HfTa2NbC3 [R3m] was studied in SevenNet-l3i5 (machine-learned potential), where its volume per atom equals 13 Å³ per atom.